{"formula": "C13H19NO2", "sg": "P-1", "xc": "r2SCAN+rVV10", "electron effective mass along [100] [m₀]": 3.0, "effective electron mass along a direction 6° from [010] [m₀]": 33}
{"formula": "C7H7NO5S", "sg": "P-1", "xc": "r2SCAN+rVV10", "electron effective mass m* along a direction tilted 14° from the reciprocal axis b* [m₀]": 3.0, "electron effective mass in a direction tilted 12 degrees from the a axis [m₀]": 9.0}
{"formula": "C14H13NOS", "sg": "P21", "xc": "r2SCAN+rVV10", "effective mass of electrons normal to the (100) plane [m₀]": 2.7, "electron effective mass along [001] [m₀]": 40}
{"formula": "AgCsSiO3", "sg": "C2/m", "xc": "r²SCAN", "effective mass of electrons at an angle of 11° to the normal of the ab plane [m₀]": 0.52, "electron effective mass along [010] [m₀]": 0.85, "electron effective mass in a direction tilted 11 degrees from the a axis [m₀]": 1.1}